At the DFT-HSE06 level, wurtzite Al0.67Sc0.33N with Lu on 2.08% of the cation sites (stress-free, one quasi-random Al31Sc16LuN48 cell) (remark: the same calculation in r2SCAN+rVV10 missed its lab check) shows an ε_xx^∞ (x ⊥ c) of 4.78 and an ε_zz^∞ (z ∥ c) of 4.99.
At the HSE06 ΔSCF on r²SCAN geometries level, an In atom (neighbours O at 2.02, 2.05, 2.13 and 2.13 Å; nearest metal Zn at 3.04 Å; 2.29 Å from the defect) at an O vacancy (charge +2; the missing O was bonded to 1 In, 1 Ga and 2 Zn; nearest metals Zn at 2.0 Å, Ga at 2.1 Å, In at 2.3 Å, Zn at 2.8 Å and Zn at 3.0 Å) in non-crystalline In–Ga–Zn oxide with [In]:[Ga]:[Zn] = 5:1:6 (remark: not checked against measurements; a learned potential made the glass; without the cell's charged background, about 0.2 eV higher per unit of positive charge) shows an In 3d binding energy relative to the average for indium in the defect-free film of 0.58 eV.
According to DFT (LDA), rutile TiO2 ((001) film at -3% biaxial strain, space group P42/mnm) (remark: not checked against measurements) has a strain energy with respect to the stress-free structure of 70.9 meV per formula unit and a mean in-plane stress (positive for tension) of -13.1 GPa.
At the optB86b-vdW level, bilayer SnS₂ in antiparallel alignment as it slides from the AbC AcB to the AbC BaC configuration (under a vertical pressure of 1 GPa, sites lettered from the bottom, anions in capitals) (remark: the same calculation in r2SCAN+rVV10 missed its lab check; sensitive to the choice of valence shells) shows a shear domain wall thickness in the FK model of 2.81 nm.
According to PBEsol ΔSCF on r²SCAN+rVV10 geometries, a Cl atom (in Cl3Hf; bonded to Hf; accepting an H bond from O; one of 3 alike) of the adsorbed product of the step O-H* + HfCl4 → O-HfCl3* + HCl on α-cristobalite SiO₂(101) surface with 4.9 single silanol groups per nm² (coverage 0.61 per nm²) (remark: its lab check passed, but had no case like this; the product may have lower forms) has a BE(Cl 2p3/2) relative to E_vac of the surface prior to adsorption (single-line experimental calibration) of 204.85 eV.
According to r²SCAN+rVV10 on rev-vdW-DF2 geometries, an ordered monolayer of the thiol C6H6S (R-SH → RS* + H*, R = phenyl, H* on a surface anion) on bare α-Al2O3(0001) (5.11 molecules per nm², 2 per cell) (remark: this kind of calculation missed its lab check; such changes were mostly too negative) has a ΔΦ (vacuum level shift, no band bending) of 0.60 eV.
At the r²SCAN on r²SCAN+rVV10 geometries level, an F atom (in F5Mo; bonded to Mo; 4.0 Å above the adsorbate-free surface's top heavy atom) of reacted MoF6 (split into F5H2MoN (with NH2 from the slab, with no bond to the surface) and F (on Si)) on β-Si₃N₄(0001) surface with 6.0 NH₂ and 6.0 NH groups per nm² (coverage 0.67 per nm²) (remark: other products may be lower; less sure, as electrons probably drifted into a level that the hole pulls down; a charge-transfer final state, so the main line may lie higher) shows a Bader charge of F with the core hole (hole charge included) of 0.04 e and a Bader electrons gained by the adsorbate upon core-hole creation (overestimates the charge transfer) of 0.50.
At the transition-state theory on HSE06-D3(BJ)//r²SCAN+rVV10 level, tetrakis(ethylmethylamido)hafnium adsorbed on OH-terminated wz-CoO(0001), 5.7 bridge-bonded OH per nm², a model for cobalt's native oxide (1.40 nm² cell, gas at 10 Pa) (remark: not checked against measurements; includes a rearrangement of the surface) shows a log₁₀ of the equilibrium fractional surface coverage of the undissociated molecule at 250 °C, reactions excluded of -0.1.